According to transition-state theory on rev-vdW-DF2//r2SCAN+rVV10, the reaction Ru(tmm)(CO)3 → C7H5O3Ru* + H* (by C-H scission; Ru(tmm)(CO)3 = tricarbonyl(trimethylenemethane)ruthenium) at a full inhibitor layer of butylsilane (bound by SiH3(nBu) → SiC4H10* + H2; 6.3 per nm²), less one molecule per cell, on clean Ru(0001) (1.57 nm² cell, gas at 10 Pa) (remark: not checked against measurements; from a constrained structure, not a true saddle; the inhibitors move aside, over an unknown barrier; the reference layer relaxed to a lower form; with estimated vibrations) has a base-10 logarithm of the unimolecular rate constant from the adsorbed state in s⁻¹ at 250 °C of -34.6.
According to transition-state theory on optB88-vdW//r2SCAN+rVV10, the reaction MoCl5 → MoCl5* (between the inhibitors) at a full inhibitor layer of butanethiol (bound by BuSH → C4H9S* + ½ H2; 5.6 per nm²), less one molecule per cell, on clean Cu(110) (1.08 nm² cell, gas at 10 Pa) (remark: not checked against measurements; from a constrained structure, not a true saddle; the adsorbed precursor is ionized, so this holds only at about one per cell; the inhibitors move aside, over an unknown barrier; the top may be a constrained point on the way into the layer; with estimated vibrations) has a log10(net TOF / s⁻¹) at 250 °C, without competing reactions of 4.1, a log10(net TOF / s⁻¹) at 400 °C, without competing reactions of 3.0 and a log10(net TOF / s⁻¹) at 550 °C, without competing reactions of 0.0.
According to r2SCAN+rVV10, the reaction C2H6ClOSi* + H* → C2H7ClOSi at a full inhibitor layer of dichlorodimethylsilane (bound by SiMe2Cl2 + H* → SiC2H6Cl* + HCl; 3.3 per nm²) on amorphous HfO$_{2}$ with 6.7 OH per 100 Å² of surface (1.19 nm² cell) (remark: one patch of a glass that a learned potential made; the saddle may be that of another motion) has a q$_{B}$(reacting H, TS) from Bader charge analysis of 0.60 e.
According to transition-state theory on r2SCAN+rVV10, the reaction [C2H5S]* + Ru(EtCp)2 → EtCp* + [C2H5S]Ru(EtCp) (Ru(EtCp)2 = bis(ethylcyclopentadienyl)ruthenium) at a full inhibitor layer of ethanethiol (bound by EtSH → C2H5S* + ½ H2; 5.0 per nm²), less one molecule per cell, on clean TiN(100) (1.78 nm² cell, gas at 10 Pa) (remark: not checked against measurements; from a constrained structure, not a true saddle; with estimated vibrations) has a log10(net TOF / s⁻¹) at 150 °C, without competing reactions of -28.7, a log10(net TOF / s⁻¹) at 250 °C, without competing reactions of -22.6 and a log10(net TOF / s⁻¹) at 350 °C, without competing reactions of -18.4.
At the r2SCAN+rVV10 level, the reaction CHO2* + H2 → HCOOH + H* at a full inhibitor layer of HCOOH (bound by HCOOH → CHO2* + ½ H2; 7.4 per nm²) on clean W(110) (1.48 nm² cell) (remark: this method missed its lab check on layers' densities and losses) shows a ΔE$_{rxn}$ (separated reactants → adsorbed products) of 0.76 eV, a ΔE$_{r}$ for non-interacting reactants going to non-interacting products of 1.90 eV and a desorption energy of the gaseous by-product of 1.13 eV.
According to rev-vdW-DF2//r2SCAN+rVV10, the reaction C2H3O2* + NH3 → AcOH + NH2* at a full inhibitor layer of acetic acid (bound by AcOH + OH* → C2H3O2* + H2O; 0.7 per nm²) on model SiOCH: methylated a-SiO$_{2}$, 2.8 Si-CH$_{3}$ nm⁻², 1.4 OH nm⁻² (1.45 nm² cell) (remark: r2SCAN+rVV10 missed its lab check on layers' densities and losses; a higher saddle may lie on the way; one patch of a glass that a learned potential made; the slab may have a lower form) has an activation barrier from the adsorbed state of 0.62 eV and an E$_{TS}$ relative to the separated reactants of 0.27 eV.